Computed values

## BaPd2SnSb (P4/nmm), (100) surface plane, 4.7-Å-thick slab
DFT-PBEsol results
work function: 3.67 eV

## Ni3Sn (I4/mmm), (100) surface plane, 3.8-Å-thick slab
DFT (r2SCAN) results
work function: 4.62 eV